Computed values

When Si-N bond breaking in silicon nitride (modeled by the cluster Si(NH2)3-NHSiH3) by an aqueous etchant of HF plus HCl (extra explicit H2O: 3, etchant: 1 mol/L, preassociated, mechanism: associative) is calculated with PBE0-D3(BJ)/SMD//B3LYP-D4 (remark: this method missed its lab check), the relative Gibbs energy of the pre-reactive complex (25 °C, separated reactants as zero) is -43.4 kJ/mol, the ΔG‡(TS1) vs. separated reactants (Si–F formation, 25 °C) is -21.7 kJ/mol, the ΔG(INT1, adduct) at 25 °C relative to separated reactants is -115.4 kJ/mol, the relative free energy of TS2 at 25 °C (Si-O bond formation, separated reactants taken as zero) is -54.4 kJ/mol, the G_rel of intermediate 2 (adduct, 25 °C, reference: reactants at infinite separation) is -67.0 kJ/mol and the free energy of the third transition state (2 hydrogen transfers) relative to the isolated reactants at 25 °C is -69.9 kJ/mol.
When the gas-phase dissociative electron attachment e⁻ + Mo(dmae)2 → Mo(dmae) + dmae⁻ (dmae: 2-dimethylaminoethoxo) is calculated with ωB97M-V//ωB97X-D3(BJ) (remark: not checked against measurements; a ground state's spin is unsure), the 0 K thermochemical threshold energy is 3.42 eV.
When the dissociation of adsorbed AlH3 into adsorbed AlH2 and H on Ni(111) is calculated with harmonic transition-state theory on r2SCAN+rVV10//rev-vdW-DF2 (remark: the same calculation in rev-vdW-DF2 missed its lab check on barriers; a reactant or product has no intact minimum; further bonds break past the saddle), the 200 °C forward rate constant, log10(k/s⁻¹) is 12.9, the 300 °C forward rate constant, log10(k/s⁻¹) is 13.0, the 400 °C forward rate constant, log10(k/s⁻¹) is 13.0 and the log10 γ at 300 °C, γ = reaction probability per gas-surface collision is 0.0.
When loss of one Br atom from adsorbed SiBr3Cl to the surface, forming SiBr2Cl* and Br*, on Si-terminated MoSi2(112) in the tetragonal phase is calculated with harmonic transition-state theory on r2SCAN+rVV10//rev-vdW-DF2 (remark: the same calculation in rev-vdW-DF2 missed its lab check on barriers), the 200 °C forward rate constant, log10(k/s⁻¹) is 7.0, the 300 °C forward rate constant, log10(k/s⁻¹) is 8.0, the 400 °C forward rate constant, log10(k/s⁻¹) is 8.6, the log10 of the reverse rate constant in s⁻¹ at 300 °C, per site at unit coverages is -7.0 and the log10 γ at 300 °C, γ = reaction probability per gas-surface collision is -4.6.
We ran HSE06 on an interstitial chlorine atom in cubic BAs (lowest-energy state along the hop path) (remark: not checked against measurements) and found that its relaxation volume in charge state +1 with the Fermi level at the valence band maximum is 23.6 Å³ and its defect relaxation volume in charge state +1 at EF = E_CBM is 22.5 Å³.
We ran ωB97X-D3(BJ) on gaseous IrF5⁺ (quartet, cation of: iridium pentafluoride) and found that its min. Ir-F distance (centre to ligand) is 1.779 Å, its maximum centre-to-ligand Ir–F distance is 1.809 Å, its smallest F–Ir–F valence angle is 89 deg and its largest F–Ir–F bond angle is 165 deg.
We ran harmonic transition-state theory on rev-vdW-DF2 on Al(N(CH3)2)Cl2* → AlCl2* + N(CH3)2* on NiAl(110) (mixed Al/Ni termination) (remark: this method missed its lab check on barriers) and found that its 200 °C forward rate constant, log10(k/s⁻¹) is 4.0, its 300 °C forward rate constant, log10(k/s⁻¹) is 5.8, its 400 °C forward rate constant, log10(k/s⁻¹) is 7.0, its log10 of the reverse rate constant in s⁻¹ at 300 °C, per site at unit coverages is 11.6 and its log10 γ at 300 °C, γ = reaction probability per gas-surface collision is 0.0.
We ran transition-state theory on rev-vdW-DF2//r2SCAN+rVV10 on tetrakis(dimethylamido)molybdenum adsorbed on a full inhibitor layer of bis(dimethylamino)dimethylsilane (bound by SiMe2(NMe2)2 + H* → SiC4H12N* + C2H7N; 1.8 per nm²) on OH-terminated amorphous Al2O3 (7.2 OH nm⁻²) (1.11 nm² slab cell, gas phase at 10 Pa) (remark: not checked against measurements; one patch of a glass that a learned potential made; the slab has a lower form; with estimated vibrations) and found that its log10 θ_mol,eq (fractional, non-reactive) at 250 °C is -10.2.
We ran PBEsol ΔSCF on r2SCAN+rVV10 geometries on a C atom (bonded to 3 H and N; one of 6 alike) of intact adsorbed SiH(NMe2)3 on (2×2)-O_hcp/Ru(0001) at θ_O = 0.25 (adsorption density 0.99 nm⁻²) (remark: not checked against measurements; at best metastable, as a reacted form is lower; the hole is probably overscreened in this small cell) and found that its C 1s core-electron binding energy shift (ΔCEBE) from C attached to 3 H and one N in gaseous (Me2N)3SiH, with the substrate's pre-adsorption work function φ added is 0.31 eV.
When hydrogen interstitial (H_i) in amorphous InGaZnO4 (site average) is calculated with HSE06 + transition-state theory with r2SCAN prefactors (remark: a learned potential made the glass; not checked against measurements; only 18 of 64 sites gave a value; in r2SCAN it would probably ionise first at some sites; a larger cell would probably lower r2SCAN's barrier at most sites), the log10 of the hop rate (s⁻¹) for the lowest-barrier jump of metal-bound H to form a hydroxyl, charge state -1, 100 °C is -2.5, the log10 of the hop rate (s⁻¹) for the lowest-barrier jump of metal-bound H to form a hydroxyl, charge state -1, 250 °C is 2.0 and the log10 of the hop rate (s⁻¹) for the lowest-barrier jump of metal-bound H to form a hydroxyl, charge state -1, 400 °C is 4.6.
We ran ωB97M-V/C-PCM//B3LYP-D4 on the aqueous cleavage of the Si-O bond of Si(OH)2F-OSiH3 (a cluster model of SiO2) by acid hydrolysis with H3O⁺ (4 further explicit waters, etchant at 1 mol/L, associative path) (remark: this method missed its lab check; probably too high, as the hydronium must stay beside the bond) and found that its relative Gibbs energy of the pre-reactive complex (25 °C, separated reactants as zero) is 26.4 kJ/mol, its ΔG‡(TS1) vs. separated reactants (Si–O formation, 25 °C) is 58.1 kJ/mol, its ΔG(INT1, adduct) at 25 °C relative to separated reactants is 52.6 kJ/mol, its G_rel of intermediate 2 (adduct, 25 °C, reference: reactants at infinite separation) is 78.0 kJ/mol, its TS3 free energy referenced to the free reactants (H transfer, 25 °C) is 87.1 kJ/mol and its Gibbs free energy change for forming the third intermediate (adduct) from the isolated reactants at 25 °C is 71.0 kJ/mol.
When a freestanding (111)-oriented film of cubic ZrO2 (P-43m, 5 cation layers thick) (at -6% biaxial strain, bare, held to its symmetry) is calculated with r2SCAN on r2SCAN+rVV10 geometries (remark: not checked against measurements; includes the effect of the field from its faces' net charge; keeps its phase only while its symmetry is held), the surface excess energy per unit area, averaged over both sides and referenced to the equally strained crystal is 0.712 J m-2 and the total energy referenced to the zero-strain bulk monoclinic phase (space group P21/c) is 468.7 meV per cation.
When V_O with added N near the a-HfO2/a-InGaZn4O7 interface (0.6 Å into the a-InGaZn4O7 from interface 1) is calculated with r²SCAN (remark: one site in one model; not checked against measurements), the binding energy with respect to atomic N (positive = exothermic binding), q = +1 → +1 is 4.09 eV and the binding energy with respect to atomic N (positive = exothermic binding), q = 0 → 0 is 5.02 eV.
We ran r2SCAN+rVV10 on the reaction Cl* + H* → HCl(g) (recombinative desorption; both atoms leave one Si atom) with both atoms from the first of two neighbouring top atoms that aren't dimerised (SiH-Cl and SiH-H) on otherwise H-covered Si(001)-2×1 at ε∥ = −1.5% (2.29 nm² surface cell) and found that its zero-point correction to the activation barrier is -0.12 eV and its change in zero-point energy on reaction to the separated products is -0.08 eV.
We ran ωB97M-V//ωB97X-D3(BJ) on the removal of one fluorine atom from an isolated SiH2FI molecule to leave SiH2I (remark: not checked against measurements) and found that its energy required to break the bond at T = 0 K is 6.43 eV.
When the etch reaction MgO(s) + 2 HCl(g) + PMe3(g) → MgCl2(PMe3)(g) + H2O(g) of bulk MgO (Fm-3m) is calculated with RPBE//r2SCAN+rVV10 (remark: only r2SCAN+rVV10 has a lab check's verdict), the overall reaction energy per removed atom is -0.30 eV.
When an interstitial oxygen atom in beta-Si3N4 (P6_3/m, no. 176) (direction-averaged, q = -2, n_def = 1e20 cm⁻³, carrier-phonon scattering not included) is calculated with r2SCAN + T-matrix and Boltzmann transport (remark: this method missed its lab check on dopants that give free carriers; the defect's scattering is probably a little low; this method makes the pure crystal's conductivity far too high; a defect's relative effect may be much too large), the suppression of the phonon thermal conductivity at 300 K is 45 %.
When a Si DB (Ge, O and Si back bonds) + H near the interface of HfO2/SiO2 with Si0.5Ge0.5(001) pseudomorphic to Si (Si0.5Ge0.5 side of interface 4, the lower (001) face of Si0.5Ge0.5 against SiO2, 0.4 Å in) is calculated with HSE06 (remark: one site in one model; a lower structure may be missing; this method missed its lab check), the binding energy (positive if bound) relative to interstitial H 6.7 Å into the Si0.5Ge0.5 (Fermi level at mid-gap of Si0.5Ge0.5) is 2.77 eV and the binding energy (positive if bound) relative to interstitial H 6.7 Å into the Si0.5Ge0.5 (Fermi level at the CBM of Si0.5Ge0.5) is 2.17 eV.
When Ge on Ga's site next to a vacancy of Ga in wurtzite GaN (P63mc) (charge +1, spin 3/2, about C1 symmetry, nucleus: N with 3 Ga at 1.92 to 1.94 Å, 3.6 Å from the atom with the most spin, mean of 2 alike) is calculated with HSE06 (remark: the ground state is unsure), the isotropic ¹⁴N hfcc is 11.9 MHz, the ¹⁴N anisotropic hyperfine constant b (A∥ = a + 2b) is 12.9 MHz, the quadrupolar coupling constant CQ for nitrogen-14 is 4.30 MHz, the EFG asymmetry (Vxx − Vyy)/Vzz is 0.01, the spin-up minus spin-down electron count in the atom's Voronoi cell is 0.859 electrons and the integrated s spin density inside the atomic PAW sphere is 0.023 electrons.
When gaseous Ru(CO)2(PMe3) (name: dicarbonyl(trimethylphosphine)ruthenium) is calculated with PBE0-D3(BJ)//ωB97X-D3(BJ) (remark: not checked against measurements), the vertical ionisation energy (VIE) is 6.39 eV, the adiabatic ionization energy is 6.22 eV, the VEA is 0.74 eV, the EA (adiabatic) is 1.07 eV and the vertical detachment energy of the anion is 1.32 eV.
When a rhodium adatom on the (311) face of fcc rhodium (unreconstructed surface) is calculated with RPBE (remark: the same calculation in r2SCAN missed its lab check), the hopping barrier along [0-11] is 0.59 eV, the Ea (E_f + Em) for diffusion along [0-11] is 1.01 eV, the migration energy perpendicular to [0-11] is 1.31 eV and the diffusion activation energy (formation + migration) across [0-11] is 1.73 eV.
When an extra Cu atom in amorphous MgAl2O4 (charge +1, mean over cells) is calculated with PBEsol on r2SCAN geometries (remark: not checked against measurements; a learned potential made the glass), the energy barrier to migrate 10 Å from the most stable site is 1.75 eV.
When a C atom (in C10H10ClHf; bonded to H, 2 C and Hf; one of 10 alike) of the adsorbed product of the step O-H* + HfCp2Cl2 → O-Hf(C5H5)2Cl* + HCl on OH-terminated m-HfO2(-111) (terminal OH: 2.3 nm⁻², bridging OH: 2.3 nm⁻²) (adsorption density 0.76 nm⁻²) is calculated with HSE06 ΔSCF on r2SCAN+rVV10 geometries (remark: its lab check passed, but had no case like this; the product may have lower forms), the C 1s XPS binding energy referred to the vacuum level of the surface before adsorption and calibrated to a single measured peak is 290.04 eV.
We ran DLPNO-CCSD(T)/CBS//B3LYP-D4 plus ωB97M-V/SMD solvation with no outer waters and a literature proton hydration energy on the aqueous [SnCl3(H2O)3]⁺/[SnCl3]⁻ redox couple (2 e⁻, 3 H2O released on reduction) (remark: the same calculation in ωB97M-V/SMD missed its lab check; the method's mean absolute error on like measurements is 0.29 V) and found that its standard reduction potential E° versus the standard hydrogen electrode is 0.61 V.